β-Si3N4 (10-10) surface without adsorbates, surface N atom (bonded to H and 2 Si; donating an H bond to N; level with the adsorbate-free surface's top heavy atom) beside reacted acetic acid (split into C2H3O2 (on Si) and H (on N)), θ = 0.76 nm⁻² | HSE06 ΔSCF on r²SCAN+rVV10 geometries (remark: its lab check passed, but had no case like this; other products may be lower) | core-level N 1s binding energy (from the vacuum level of the adsorbate-free surface, calibrated to one measured line) 403.25 eV | core-level N 1s binding-energy shift (relative to the substrate's own line) -0.34 eV
bare hexagonal La2O3(0001), surface O atom (bonded to 4 La; 1.1 Å below the adsorbate-free surface's top heavy atom) beside reacted EtSH (split into C2H5S (on La) and H (on O)), coverage 0.83 per nm² | r²SCAN ΔSCF on r²SCAN+rVV10 geometries (remark: its lab check passed, but had no case like this; the substrate's O line converged slowly; other products may be lower) | initial-state part of the O 1s shift (relative to the substrate's own line) -0.33 eV
hydroxyl-terminated α-Al2O3(0001), 15.3 bridging OH per nm², reaction O-H* + (O)2SiHCl* → (O)3SiH* + HCl (later ligand exchange; following O-H* + SiHCl3 → O-SiHCl2* + HCl and then O-H* + O-SiHCl2* → (O)2SiHCl* + HCl; the grafted Si is bonded to two O of the surface), surface cell area 1.37 nm² | r²SCAN+rVV10 | zero-point correction to the reaction energy (to the separated products) -0.16 eV
hydroxylated monoclinic HfO2(-111) surface (2.3 terminal OH/nm², 2.3 bridging OH/nm²), surface Hf atom (bonded to 6 O, and to O of the adsorbate; 1.5 Å below the adsorbate-free surface's top heavy atom) beside the adsorbed product of the step O-AlMe(OiPr)* + H2O → O-Al(OH)(OiPr)* + CH4 (earlier: AlMe2(OiPr) monomer binds at O-H and loses Me as CH4), θ = 0.76 nm⁻² | r²SCAN on r²SCAN+rVV10 geometries (remark: the product may have lower forms) | Bader charge of Hf (ground state) 2.68 e | Bader charge of Hf (with the core hole, counting its charge) 2.81 e
interstitial H near the interface of pseudomorphic Ge on Si(001), 7.3 Å deep in the Ge from interface 1, bonds to 2 Ge at charge +1 vs. 1 Ge at charge -1 | HISS (remark: one site in one model; a charge may be bound only by the small cell; the same calculation in HSE06 missed its lab check) | effective correlation energy U (charge 0) -0.47 eV
amorphous InGaO_x (In/Ga = 1/2), O atom (bonded to 2 In and 2 Ga; 2.73 Å from the defect) at an O vacancy (charge +2; the missing O was bonded to 2 In and 1 Ga; nearest metals In at 2.2 Å, In at 2.3 Å, Ga at 2.8 Å, Ga at 3.3 Å and Ga at 3.5 Å) | LAK on r²SCAN geometries (remark: such values missed their lab check; a learned potential made the glass; includes a lasting rearrangement of the glass; the sign means little, as η is near 1) | quadrupole coupling C_Q of ¹⁷O 3.87 MHz
bare (11-20) face of 4H-SiC, surface C atom (bonded to 3 Si, and to Hf of the adsorbate; level with the adsorbate-free surface's top heavy atom) beside intact adsorbed Hf(NMe2)4, θ = 0.93 nm⁻² | r²SCAN ΔSCF on r²SCAN+rVV10 geometries (remark: its lab check passed, but had no case like this; partly dissociated, with a bond stretched by over 18%) | core-level C 1s binding energy (from the vacuum level of the adsorbate-free surface, calibrated to one measured line) 287.91 eV | core-level C 1s binding-energy shift (relative to the substrate's own line) 0.10 eV | initial-state part of the C 1s shift (relative to the substrate's own line) 0.13 eV | final-state (screening) part of the C 1s shift (relative to the substrate's own line) -0.03 eV
lanthanum at the Σ5 (310)[001] symmetric tilt grain boundary in fcc copper, solute concentration at the boundary of 1 atom/0.81 nm² | PBEsol (remark: the same calculation in r2SCAN missed its lab check) | segregation energy from a substitutional site in bulk Cu (negative if bound) (most stable site) -2.62 eV
CH3* on F-precovered Al-terminated γ-TiAl(110) (17.5 F per nm²), 1.37 nm² surface supercell | r²SCAN+rVV10//rev-vdW-DF2 (remark: the same calculation in rev-vdW-DF2 missed its lab check on clean surfaces; the surface itself rearranges; the layer rearranges into a lower form than its reference; the layer has a lower arrangement that the search missed; the search may have missed a lower arrangement of the layer; may include a further rebuilding of the surface; the slab's lower magnetic state isn't used) | adsorption energy (negative if bound) -2.49 eV | change in adsorption energy from the clean surface (positive if weaker) -0.80 eV
Si vacancy with added 3 H near the interface of nitrided SiO2 on 4H-SiC(11-20), distance 2.2 Å from interface 1 into 4H-SiC | HSE06 (remark: one site in one model; the defect moves or rebonds away from this site; not checked against measurements) | binding energy (positive if bound) relative to 3 separate atoms of interstitial H 6.8 Å into the 4H-SiC (Fermi level at the VBM of 4H-SiC) 4.48 eV
Mn_Mo + H adatom pair in a suspended 2H-MoSe2 monolayer | r²SCAN+rVV10 (remark: the same atoms are lower as another defect; not checked against measurements) | binding energy (positive if they attract) (between neutral defects) 1.26 eV
amorphous HfO2/amorphous In3GaZn2O8 heterostructure, O vacancy (charge +2; 0.5 Å into the amorphous In3GaZn2O8 from the interface; nearest its centre are Zn at 2.1 Å, Hf at 2.2 Å and Ga at 2.4 Å) in a stack | PBEsol on HSE06 geometries (remark: atoms' shifts narrowly missed their lab check; one small model of the interface; includes a wider rearrangement of the stack) | initial-state Zn 2p binding-energy shift caused by the defect (one atom 2.1 Å from the defect's centre) 1.48 eV | initial-state Hf 4f binding-energy shift caused by the defect (one atom 2.2 Å from the defect's centre) 0.50 eV | initial-state Ga 2p binding-energy shift caused by the defect (one atom 2.4 Å from the defect's centre) 0.51 eV | initial-state O 1s binding-energy shift caused by the defect (mean over 2 atoms 2.6 Å from the defect's centre) 0.54 eV | initial-state O 1s binding-energy shift caused by the defect (one atom 2.8 Å from the defect's centre, the 3rd highest in value of 3 sorts there) -0.25 eV | initial-state O 1s binding-energy shift caused by the defect (one atom 2.8 Å from the defect's centre, the 2nd highest in value of 3 sorts there) 0.29 eV
amorphous GaZnO_x (Ga/Zn = 5/1), O atom (bonded to 2 Ga; 2.61 Å from the defect) at interstitial H (charge -1; as H on metal; nearest metals Ga at 1.6 Å, Ga at 1.7 Å, Ga at 2.8 Å, Ga at 3.0 Å and Ga at 3.1 Å) | r2SCAN (remark: such values missed their lab check; a learned potential made the glass; usually not the lowest form at this charge) | quadrupole coupling C_Q of ¹⁷O 4.83 MHz | field-gradient asymmetry η 0.43
ordered Hf0.5Zr0.5O2 (Pc, #7), (F(O) + Al(Hf)) complex, polar orthorhombic phase, Hf and Zr in alternate (001) planes, charge -1, spin 1/2, on the O site with 2 Hf and 1 Zr at a mean 2.11 Å, about C1 symmetry, nucleus: O with 2 Hf at 2.03 to 2.16 Å and 1 Zr at 2.12 Å, 3.51 Å from the atom with the most spin | HSE06 | net p spin on the atom (in its PAW sphere) 0.015 electrons
HCOOH adsorbed on the clean In0.5Ga0.5As(110) surface, molecular adsorption, coverage 0.69 nm⁻² | HSE06-D3//r²SCAN+rVV10 (remark: the same calculation in r2SCAN+rVV10 missed its lab check; the alloy is an ordered stand-in) | adsorption energy (negative if bound) -0.88 eV
cubic Sc2O3 (Ia-3), N on O's site next to a vacancy of Sc, in its lowest form at each charge | HSE06 (remark: an unsure charge correction; not checked against measurements) | relaxation volume (charge +4, Fermi level at the valence band top) 11.8 Å³ | relaxation volume (charge +4, Fermi level at the conduction band bottom) 17.1 Å³
the reaction SiH3CH3* → CH3* + SiH3* on Si-terminated MnP-type RhSi(011) (axes b < a < c) precovered with 20.2 Rh per nm², 1.58 nm² cell | harmonic transition-state theory on rev-vdW-DF2 (remark: this method missed its lab check on clean surfaces' barriers; the path may rise further; only an estimate, as no saddle converged; further bonds break past the saddle) | log10 of the backward rate constant in s⁻¹ (300 °C, per site at unit coverages) -1.1 | log10 of the reaction probability per collision from the gas (300 °C) 0.0
S_O defect near the amorphous HfO2/1L WS2 interface, 1.3 Å deep in the a-HfO2 layer measured from interface 1, bonded to 3 Hf | HSE06+D3(BJ) (remark: one site in one model; a metastable level; includes a wider rearrangement of the stack; this method missed its lab check) | transition level above valence band of monolayer WS2 (+2/+1) 1.09 eV | transition level below conduction band of monolayer WS2 (+2/+1) 0.98 eV | transition level above valence band of amorphous HfO2 (+2/+1) 2.36 eV | transition level below conduction band of amorphous HfO2 (+2/+1) 3.20 eV
pristine Ir(111), band of the umbrella of CH3 bonded to Ir (one mode per cell) at the reacting site before the step Me* + H* → CH4 (earlier: CH4 dissociates at a bond to H), 1.0 nm² supercell | r²SCAN+rVV10 (remark: such values missed their lab check in r2SCAN+rVV10) | harmonic wavenumber 1202 cm-1 | harmonic wavenumber with D in place of H 914 cm-1
polar o-HfO2 with 6.25% of the cations replaced by Sc and 1.56% of the O sites left vacant as compensation, (111) epitaxial film, biaxial strain of -1%, alloy modelled by one Hf30Sc2O63 SQS, spatially uniform switching via a tetragonal structure | r²SCAN+rVV10 | mean travel of the anions relative to the cations 0.555 Å | effective charge of an anion over its travel -1.95 e
hydroxylated (101) surface of α-cristobalite SiO2, 4.9 OH nm⁻², all single silanols, reaction O-H* + Cu(hfac)2 → O-Cu(hfac)* + Hhfac (first ligand exchange), surface cell area 1.63 nm² | r²SCAN+rVV10 (remark: this method missed its lab check on barriers; the saddle may be that of another motion) | overall barrier (largest rise from any state to a later one, desorption included) 1.77 eV
Hf-substituted wurtzite AlN (cation-site fraction 6.25%) with compensating cation vacancies (cation-site fraction 2.08%), (0001) film, +3% biaxial strain, Al44Hf3N48 SQS cell, homogeneous polarization switching via the h-BN-like structure | LDA (remark: not checked against measurements) | switching barrier 132.4 meV per formula unit | energy of the reversed state relative to the start, with the dopants left in place 1.2 meV per formula unit | spontaneous polarization (half the charge switched along c) 112.4 μC/cm²
reaction of adsorbed H2 with adsorbed F to give adsorbed HF and adsorbed H on the (110) surface of RuAl terminated by both Al and Ru | harmonic transition-state theory on RPBE//rev-vdW-DF2 (remark: DFT didn't follow the whole path; the saddle is mainly another motion than the bond's breaking) | log10 of the forward rate constant in s⁻¹ (200 °C, per site at unit coverages) 4.2 | log10 of the forward rate constant in s⁻¹ (300 °C, per site at unit coverages) 5.7 | log10 of the forward rate constant in s⁻¹ (400 °C, per site at unit coverages) 6.8 | log10 of the backward rate constant in s⁻¹ (300 °C, per site at unit coverages) 9.7
gaseous CoCp(CO)(OH2), name: aqua(carbonyl)(cyclopentadienyl)cobalt | binary-encounter-Bethe (BEB) theory on Hartree-Fock orbitals with an ωB97M-V threshold (remark: not checked against measurements; its ionization threshold is unsure; a ground state's spin is unsure) | total electron-impact ionization cross section at 50 eV 17.0 Å² | total electron-impact ionization cross section at 70 eV 18.4 Å² | total electron-impact ionization cross section at 100 eV 18.4 Å² | total electron-impact ionization cross section at 200 eV 15.4 Å² | total electron-impact ionization cross section at 500 eV 9.52 Å² | total electron-impact ionization cross section at 1000 eV 5.92 Å²
the reaction TiBr4(g) + 6 SiH2I2(g) → TiSi2(s) + 4 SiBrI3(g) + 6 H2(g) | ωB97M-V with measured sublimation enthalpies and rev-vdW-DF2's formation energy of the solid (remark: this method missed its lab check) | reaction enthalpy at 298 K -1.11 eV
Si(100)-(2×1), with one H on each dimer atom, reaction Si-H* + MgCp2 → Si-C5H5* + MgH(C5H5) (ligand's swap with surface hydrogen), 1.18 nm² cell | r²SCAN+rVV10 (remark: not checked against measurements) | adsorption energy before reaction (negative if bound) -0.50 eV | reaction energy (from the separated reactants to the separated products) 1.24 eV | reaction energy (from the separated reactants to the adsorbed products, before desorption) 0.91 eV | desorption energy of the gaseous product 0.33 eV
amorphous In-Ga-Zn oxide (In:Ga:Zn = 3:1:1), O atom (bonded to 3 In and 1 Zn; 3.15 Å from the defect) at an O vacancy holding one H (charge -1; as H on metal; the missing O was bonded to 3 In and 1 Zn; nearest metals In at 2.0 Å, Zn at 2.2 Å, In at 2.3 Å, In at 2.3 Å and Ga at 3.0 Å) | r2SCAN (remark: such values missed their lab check; a learned potential made the glass; it may ionize in a larger cell; metals trap two of the electrons, and in HSE06 such forms are almost never as stable as charge +1; includes a lasting rearrangement of the glass) | quadrupole coupling C_Q of ¹⁷O 2.38 MHz | field-gradient asymmetry η 0.62
Ru45Ta30N25 in the amorphous state, melt-quenched, frozen ions | LDA + Kubo-Greenwood on PBEsol geometries (remark: the same calculation in r2SCAN missed its lab check on glasses; a learned potential made the glass) | residual resistivity 175 μΩ cm
O-vacancy defect with H and F added, near the a-SiO2/a-InGaZnO4 heterointerface, 1.2 Å from interface 2 on the amorphous InGaZnO4 side | HSE06 (remark: one site in one model; includes a wider rearrangement of the stack; a lower structure may be missing; not checked against measurements) | binding energy (positive if bound) relative to a free H atom and a free F atom (charge +2 before and after) 8.29 eV | binding energy (positive if bound) relative to a free H atom and a free F atom (Fermi level at the VBM of amorphous InGaZnO4) 8.29 eV | binding energy (positive if bound) relative to a free H atom and a free F atom (Fermi level at mid-gap of amorphous InGaZnO4) 8.29 eV
single Ti atom adsorbed on free-standing monolayer 2H-MoS2 under −2% biaxial strain | rev-vdW-DF2 (remark: the same atoms are lower as another defect; not checked against measurements) | formation energy when neutral (from hcp Ti) 2.72 eV
amorphous Ga-Zn oxide (Ga:Zn = 1:5), O atom (of those within 4 Å) whose 1s level changes most at an O vacancy holding one H (charge +1) | r²SCAN ΔSCF (remark: not checked against measurements; a learned potential made the glass; without the cell's charged background, about 0.2 eV higher per unit of positive charge; some sites include a lasting rearrangement of the glass) | core-level O 1s binding-energy shift (relative to its element's mean in the defect-free film, mean over 22 sites) 0.14 eV | core-level O 1s binding-energy shift (relative to its element's mean in the defect-free film, lowest of 22 sites) -0.63 eV | core-level O 1s binding-energy shift (relative to its element's mean in the defect-free film, highest of 22 sites) 0.93 eV | core-level O 1s binding-energy shift (relative to its element's mean in the defect-free film, mean over the 7 sites where it's bonded to 1 Ga and 2 Zn) -0.10 eV | core-level O 1s binding-energy shift (relative to its element's mean in the defect-free film, mean over the 7 sites where it's bonded to 1 Ga and 3 Zn) 0.61 eV | core-level O 1s binding-energy shift (relative to its element's mean in the defect-free film, mean over the 4 sites where it's bonded to 3 Zn) -0.48 eV
h-BN (P63/mmc, #194), (V(N) + Be(B)) complex, at the measured lattice, charge -1, spin 1/2, about C2v symmetry, nucleus: N with 3 B at 1.44 to 1.45 Å, 4.09 Å from the atom with the most spin, mean of 2 alike | HSE06 | net p spin on the atom (in its PAW sphere) 0.004 electrons